Computed values

tetragonal Hf$_5$PtZn$_4$ [P4/mmm], (101) facet, 6.5-Å-thick slab
functional: r2SCAN+D3(BJ)-ATM+SOC
work function: 4.1 eV

rhombohedral Sc$_3$Pt$_4$In [R$\bar{3}$m], (10$\bar{1}$0) facet, 6.6-Å-thick slab
functional: PBEsol
work function: 3.7 eV

rhombohedral BaSrCuGe [R3m], (11$\bar{2}$0) facet, 10.8-Å-thick slab
functional: EV93
work function: 2.4 eV

Ca$_6$GaAl, thin (100)-oriented layer, approximately 13 Å in thickness, {110}-oriented in the parent tetragonal frame, indium in place of the outermost aluminum
functional: PBEsol
work function: 3.0 eV

tetragonal IrGaAl$_4$ [I4$_1$/amd], (010) facet, 8.4-Å-thick slab
functional: r2SCAN
work function: 4.5 eV

cubic MgZrRuRh [F$\bar{4}$3m], (110) facet, 4.5-Å-thick slab
functional: HSE06
work function: 4.1 eV

tetragonal BaFeRhAs$_2$ [I$\bar{4}$m2], (100) facet, 4.0-Å-thick slab
functional: r2SCAN
work function: 4.4 eV

tetragonal ZrPd$_2$Cu [I4/mmm], (100) facet, 5.9-Å-thick slab
functional: BEEF-vdW
work function: 4.3 eV

Ag3Cu7 [P4/mmm], (101) surface, 5.6 Å film
functional: vdW-DF2
work function: 4.8 eV

Cu4Al [P-3m1], (10-10) surface, 9.1 Å film
functional: HSE12s
work function: 4.3 eV

HfAu$_4$Ga, thin (100)-oriented layer, approximately 7 Å in thickness, {110}-oriented in the parent tetragonal frame, nickel in place of the outermost gold
functional: LDA
work function: 4.3 eV

MoIr3 [P63/mmc], (0001) surface, 4.4 Å film
functional: HSE06
work function: 5.3 eV

tetragonal Nb$_2$MoGa$_2$ [P4/mbm], (100) facet, 10.1-Å-thick slab
functional: HSE06
work function: 4.3 eV

Bi2Sb4S4Te5, Sn substituting for Bi (next to 2 S and 4 Te) in a sheet, 1 in 4
functional: r2SCAN
remark: doubtful
work function: 5.1 eV

tetragonal RhCo$_2$Ni [I4/mmm], (100) facet, 7.1-Å-thick slab
functional: PBEsol
work function: 4.9 eV

ScPt2In, (110) film, about 7 Å thick
functional: PBEsol
work function: 4.3 eV